Simulation summary

- O2 on Al/Ru-terminated RuAl(110): rev-vdW-DF2 (remark: some starts fell apart, so it may be short-lived) minimum bond length from adsorbed-species oxygen to surface ruthenium 1.94 Å, length of the O–O bond in the adsorbed state 1.40 Å